{"formula": "a-SiO2 (4.1 OH/nm²)", "case": "reaction O-H* + MoCl5 → O-MoCl4* + HCl at a full inhibitor layer of 1,3-dimethylimidazol-2-ylidene (bound by IMe + H* → C5H9N2*; 0.7 per nm²), 1.45 nm² cell", "xc": "optB88-vdW//r2SCAN+rVV10", "remark": "not checked against measurements; one patch of a glass that a learned potential made; the slab has a lower form", "ETS relative to the separated reactants [eV]": -0.34, "activation energy Ea referenced to the adsorbed state [eV]": 1.80, "shift of the transition-state energy by the inhibitor, inhibited less uninhibited surface, each at its best site [eV]": 0.28, "ΔE_rxn (separated reactants → adsorbed products) [eV]": -0.55, "E(separated products) − E(separated reactants) [eV]": -0.56}